Formula, Space group, Functional, Result
UBr₃Cl, C2/m, r2SCAN+rVV10, "m*h,a 8.9 m_e; mh* along b 15 m_e"
magnesium sulfide, R3m, r²SCAN, basal-plane hole effective mass 3.3 m_e; c-axis hole effective mass 0.80 m_e
Ca₂GeAs₂, Cmc2₁, r²SCAN, "mh* along b 0.21 m_e; m*h,a 0.23 m_e; c-axis hole effective mass 0.84 m_e"
SrSe3, P-421m, r2SCAN+rVV10, basal-plane hole effective mass 1.5 m_e; c-axis hole effective mass 3.3 m_e
Np₂LiNa₃Se₆, C2/m, r2SCAN+rVV10, hole effective mass at 3° from the c axis 7.9 m_e; mh* along b 11 m_e; hole effective mass at 3° from the normal to the bc plane 12 m_e
trigonal lithium hexafluorozirconate, -, r²SCAN, basal-plane hole effective mass 10 m_e; c-axis hole effective mass 5.3 m_e
GaCs₂Br₅, I4mm, r2SCAN+rVV10, basal-plane hole effective mass 1.5 m_e
Ga₃Rb, I4̄m2, r²SCAN, basal-plane hole effective mass 0.17 m_e; c-axis hole effective mass 1.2 m_e